Simulation summary

At the r2SCAN+rVV10 level, a free-standing Hf0.5Zr0.5O2 slab (parent phase: polar orthorhombic Pca21, orientation: (111), cation layers: 6) (polar axis c, Hf and Zr in alternate planes, with 1 × (OH⁻ added on the positive face and H⁺ added on the negative face), doped with 2 Y for Hf and 1 O vacancy per 45 Å² cell, dopants in the outermost cation layer at the polarization's negative face) (remark: not checked against measurements; includes a lasting rearrangement of the host) shows an energy of solution of cubic bixbyite Y2O3 with formation of monoclinic HfO2 of -0.500 eV per Y.
At the one-shot HSE06 on r2SCAN+rVV10 orbitals and geometries level, an unsupported (-111) nanosheet comprising 6 cationic layers of m-HfO2 (P21/c) (Y-doped at the slab center, 2 Y on Hf sites and 1 oxygen vacancy per 44 Å², unpassivated) (remark: not checked against measurements) shows an energy of solution of cubic bixbyite Y2O3 with formation of monoclinic HfO2 of 0.789 eV per Y.